Computed values

Formula & Space group & System & Method & Remark & Result & lab value \\
\hline
(10-11) V$_7$W$_6$ surface & R-3m, no. 166 & 8.4 Å slab & r2SCAN meta-GGA & - & density of states N(E) averaged over approximately E$_F$ ± 0.2 eV 1.074 states/eV per atom & - \\
(10-10) In$_3$RhSn$_2$Sr$_3$ surface & P-62m, no. 189 & 13.3 Å slab & r2SCAN+SOC & - & E$_{vac}$ − E$_F$ 3.07 eV & - \\
AlGa$_5$P$_6$ & Pmm2, no. 25 & $\mathrm{V_{P}}^{0}$ (site 3 of 4), periodic cell with 24 atoms & HSE06 hybrid DFT & doubtful & theoretical largest energy gap near the Fermi level 0.928 eV; total spin moment per cell 0.500 μ_B; largest local spin magnetic moment μ$_{spin}$ 0.071 μ_B & - \\
γ-indium monoselenide & R3m, no. 160 & $\mathrm{C_{In}}$ (site 2 of 2), sublattice concentration 1/14 & HSE06+D3(BJ) & - & theoretical largest energy gap near the Fermi level 0.738 eV; theoretical HOMO-LUMO gap 0.000 eV & undoped InSe (γ, R3m): band gap 1.25 eV (single crystal, 298 K, PL peak energy, exfoliated multilayer flake about 20 nm thick, photoluminescence) \\
Cd2Zn2Hg2S5Te & P1 & - & PET-OMat-S (machine-learned potential) & - & incompressibility 52 GPa & - \\
MnMoTa$_2$ & P4/mmm, no. 123 & $\mathrm{Zr_{Ta}}$, sublattice concentration 1/16 & SevenNet-l3i5 (machine-learned potential) & - & substitution energy 0.54 eV & - \\
AgFO & - & slab model of the (010) surface, ~10 Å thick, indexed on the ordered crystal's axes, outermost Ag replaced by Au & r2SCAN meta-GGA & - & theoretical band gap E$_g$ 0.24 eV & - \\
InAlAsSb & R3m & (11-20) surface, 10.8 Å film & HSE06 hybrid DFT & - & E$_{vac}$ − E$_{CBM}$ 4.00 eV & - \\
AsLaP & P2$_1$/c, no. 14 & - & N12 & - & theoretical HOMO-LUMO gap 0.000 eV & - \\
(110) ordered AlP$_{0.5}$Sb$_{0.5}$ surface & Pmc2$_1$, no. 26 & 10.6 Å slab & DFT-LDA & - & VBM depth below vacuum 5.41 eV & - \\
Cd$_3$MgO$_6$Zn$_2$ & Cm, no. 8 & - & DFT-LDA & - & theoretical largest energy gap near the Fermi level 0.329 eV; theoretical HOMO-LUMO gap 0.329 eV & - \\
C$_2$PSeTi$_4$ & P-6m2, no. 187 & - & PET-OMAD-S (machine-learned potential) & - & E$_f$ -1.17 eV per atom & - \\